DFT results

[LAK on r²SCAN geometries] amorphous InGaZnO4, O atom (bonded to 2 Ga and 2 Zn at 1.86 to 2.15 Å), defect-free, quenched sample 1 (remark: such values missed their lab check; a learned potential made the glass): ¹⁷O quadrupolar coupling constant C_Q = -3.06 MHz
[r²SCAN + a Boltzmann size-effect model] CaRh2Ge2 (I4/mmm), (001) surface orientation, [100] transport direction, no grain boundaries, purely diffuse surface scattering (remark: not checked against measurements; its bulk resistivity comes from a calculation that missed its lab check): square-wire resistivity at 295 K and 5 nm linewidth = 65.1 μΩ cm, square-wire resistivity at 295 K and 10 nm linewidth = 40.7 μΩ cm, square-wire resistivity at 295 K and 20 nm linewidth = 28.3 μΩ cm
[transition-state theory on optB88-vdW//r²SCAN+rVV10] clean tungsten (110) surface, reaction HfCl4 → HfCl3* + Cl* at a full inhibitor layer of benzotriazole (bound by benzotriazole → C6H5N3*; 2.0 per nm²), cell footprint 1.48 nm², gas pressure set to 10 Pa (remark: not checked against measurements; the product can fall back, so it assumes a further step that takes 1 s; with estimated vibrations): log10 of the site-normalized net reaction rate in s⁻¹ at 150 °C, with competing channels neglected = 4.1, log10 of the site-normalized net reaction rate in s⁻¹ at 250 °C, with competing channels neglected = 2.7, log10 of the site-normalized net reaction rate in s⁻¹ at 350 °C, with competing channels neglected = 0.1
[ωB97M-V//ωB97X-D3(BJ)] gas-phase ion-pair formation e⁻ + InMe3(NCMe) → InMe3⁻ + MeCN⁺ + e⁻, NCMe: acetonitrile (remark: not checked against measurements): thermochemical threshold at 0 K = 12.11 eV
[PBEsol on rescaled r²SCAN geometries (VASP)] InP (F-43m), P-site C at the (111) ISF, -1 charge state, referenced to the corresponding bulk site on the energetically favored side of the polar fault (remark: not checked against measurements; uncertain by about 0.005 eV from the potential step across the fault): segregation energy E_seg (negative if favourable) in locally hexagonal stacking, 0.4 Å from the fault centre on the anion-face side = 0.035 eV, E_seg (hexagonal stacking, 3.0 Å from the fault midplane toward the cation face) = 0.038 eV, segregation energy E_seg (negative if favorable) in locally cubic stacking, 3.9 Å from the fault center on the anion-face side = 0.011 eV
[ωB97M-V/SMD//B3LYP-D4] the aqueous cleavage of the Ti-N bond of Ti(OH)3-NHTi(OH)3 (a cluster model of the oxidised surface of a nitride of Ti) by two HF, 3 further explicit waters, etchant at 1 mol/L, its parts already together, a path on which the metal first binds the new group (remark: this method missed its lab check; includes the metal's uptake of water; the metal may hold too few waters; forms with a further bridge, which can be much lower, were left out): reactant-complex free energy at 25 °C, referenced to the free reactants = -34.7 kJ mol⁻¹, free energy of TS1 (Ti–F formation with H transfer) relative to the isolated reactants at 25 °C = -31.0 kJ mol⁻¹, relative free energy ΔG of IM1 at 25 °C (bond still intact, new ligand other than water at the metal centre, separated reactants taken as zero) = -73.7 kJ mol⁻¹, relative free energy of TS2 at 25 °C (Ti-F bond formation, separated reactants taken as zero) = -58.7 kJ mol⁻¹, Gibbs free energy of the second intermediate (bond intact, new non-water ligand on the metal) relative to the separated reactants at 25 °C = -99.9 kJ mol⁻¹, Gibbs free energy of the product complex relative to the separated reactants at 25 °C = -137.2 kJ mol⁻¹
[r²SCAN+rVV10//rev-vdW-DF2] cyclo[CCCH2CH2CHCHCH2CH] adsorbed on Rh(211) (remark: the same calculation in rev-vdW-DF2 missed its lab check; the slab's lower magnetic state isn't used): formation energy (reference species: CH4(g), H2(g)) = 6.93 eV
[r²SCAN] m-ZrO2, V_{O}, most stable geometry for each charge state (remark: the supercell may bias an open shell's anisotropy; not checked against measurements): dΔE_f/dε for (001) in-plane biaxial strain (positive in tension), q = +1, ε_F = 0 at the VBM = 41 meV/%, first derivative of the defect formation energy with respect to tensile strain, [100] uniaxial stress, q = +1, Fermi level pinned at the top of the valence band = 32 meV/%
[HSE06] 2H-MoTe2, P_{Mo} (remark: this method missed its lab check on levels): zero-phonon line energy E_ZPL for capture of a hole by the defect with charge -1 = 0.64 eV, relaxation energy for hole capture in charge state -1 = 0.10 eV, ⟨ħω⟩ (h⁺ capture, initial q = -1) = 17 meV, lower bound on the Huang–Rhys factor S for hole capture in charge state -1 = 5.8, ΔE_b (classical, nonradiative hole capture, q = -1) = 0.76 eV, peak photon energy emitted if hole capture by the -1 charge state is radiative = 0.54 eV
[r²SCAN] PtAl (P2_13), self-supporting film (orientation (100), thickness 0.49 nm), 4 atomic layers thick, both Al/Pt surface layers 0.92 Å above the subsurface Al/Pt layer as cut (remark: this method missed its lab check on elements' work functions): work function = 4.78 eV
[r²SCAN+rVV10] anatase TiO2, (101) film at -2% biaxial strain, space group C2/m (remark: not checked against measurements): strain energy E_strain relative to the zero-stress cell = 25.1 meV per formula unit, ½(σ_11 + σ_22) in the film plane (positive when tensile) = -6.0 GPa
[r²SCAN with semicore states] a-InGaZnO (In:Ga:Zn = 10:1:1), In atom (bonded to 5 O at 2.07 to 2.21 Å), quenched sample no. 2, free of defects (remark: such values missed their lab check, which had only other elements; a learned potential made the glass): C_Q (e²qQ/h) of ¹¹⁵In = 391 MHz
[r²SCAN-D4//ωB97X-D3(BJ)] the gas-phase dissociative electron attachment e⁻ + RuCpEt → RuEt⁻ + Cp (remark: not checked against measurements): thermochemical threshold at 0 K = 3.38 eV
[PW6B95-D3(BJ)//ωB97X-D3(BJ) (ωB97X-V for some structures)] gas-phase oxidative addition Ru(PhEt) + NH3 → RuH(PhEt)(NH2), PhEt: ethylbenzene (remark: the same calculation in ωB97M-V missed its lab check on activation energies): activation enthalpy ΔH‡ at 298 K for the singlet pathway from isolated reactants = 20.2 kJ mol⁻¹
[ωB97M-V/SMD//B3LYP-D4 with no outer waters] binding of F⁻ to [InF(H2O)5]²⁺ in aqueous solution to form [InF2(H2O)4]⁺ and H2O (remark: this method missed its lab check; the method's mean absolute error on like measurements is 8.1 log units; a structure keeps a stray imaginary mode): log K for binding at 25 °C = 18.2, standard reaction free energy ΔG° at 25 °C = -104.1 kJ mol⁻¹
[r²SCAN+rVV10 + transition-state theory with a kT/h prefactor] near-interface Ge dangling bond (back bonds: 2 Ge, 1 O) in Al2O3 on Ge(001), 0.3 Å into the Ge from interface 2, the lower (001) face of Ge against Al2O3, total charge 0, reaction: Ge• + H2 → Ge-H + H (remark: one path at one site in one model; the released atom ends up bonded, not free; an end point may not be fully relaxed; more than one step, with one saddle converged; the path dips below its start; not checked against measurements): log₁₀ of the forward reaction rate (s⁻¹) including zero-point energy at 125 °C = 2.1, log₁₀ of the forward reaction rate (s⁻¹) including zero-point energy at 400 °C = 6.7